amorphous In-Ga-Zn-O (In:Ga:Zn = 5:1:6), O atom (of those within 4 Å) whose 1s level changes most at an O vacancy (charge 0)
functional: r2SCAN with half a core hole
remark: such values missed their lab check; a learned potential made the glass; some sites may ionize in a larger cell; some sites include a lasting rearrangement of the glass
O K-edge XAS centroid shift std. dev. (1σ, 26 sites): 0.24 eV
O K-edge XAS center-of-mass shift vs. the same atom with no defect (avg. of the 3 sites with 1 O–Ga and 3 O–Zn bonds): 0.00 eV
shift of the O K-edge absorption centroid relative to the same atom without the defect, mean over the 3 sites bonded to 2 In, 1 Ga and 1 Zn: -0.34 eV
O K-edge XAS center-of-mass shift vs. the same atom with no defect (avg. of the 5 sites with 1 O–In and 3 O–Zn bonds): -0.11 eV